DFT results

compound; system; theory; remark; core-level Mo 3d5/2 binding energy (from the Fermi level, calibrated to one measured line) [eV]; core-level Mo 3d5/2 binding-energy shift (relative to the substrate's own line) [eV]
Mo(110) surface with a 1/2 ML (2×1) oxygen overlayer in threefold sites; "surface Mo atom (bonded to 2 O and 10 Mo, and to S of the adsorbate; 1.0 Å below the adsorbate-free surface's top heavy atom) beside intact adsorbed EtSH, surface coverage 0.89 nm⁻²"; RPBE ΔSCF on r2SCAN+rVV10 geometries; "its lab check passed, but had no case like this; at best metastable, as a reacted form is lower"; 228.30; 0.40